compound & symmetry & theory & remark & energy relative to the composition-weighted average of Cu2SiSSe2 and Ag2SiSSe2 in their Cmc21 forms [meV atom⁻¹] \\
\hline
triclinic Ag3CuSi2S2Se4 & P1, No. 1 & r2SCAN0 & doubtful: it includes the strain energy of another functional's geometry & 7.380 \\